Q: What does transition-state theory on HSE06-D3(BJ)//r2SCAN+rVV10 give for the reaction O-H* + BuCN → O-(BuCN·H)* (BuCN = pentanenitrile) on methylated a-SiO2 representing SiOCH, with surface densities of 2.8 nm⁻² for Si-CH3 and 1.4 nm⁻² for OH (supercell area 1.45 nm², p_gas = 10 Pa) (remark: r2SCAN+rVV10 missed its lab check on sticking probabilities; one patch of a glass that a learned potential made; the slab may have a lower form)?
A: The Arrhenius activation energy of the reaction from the adsorbed state (250 °C) is 2.22 eV, the log10 of the rate constant of the reaction from the adsorbed state in s⁻¹ (250 °C) is -9.0, the log10 of the reverse rate constant in s⁻¹ (250 °C) is -5.4 and the log10 of the forward rate per site in s⁻¹, ignoring the reverse reaction (250 °C) is -13.6.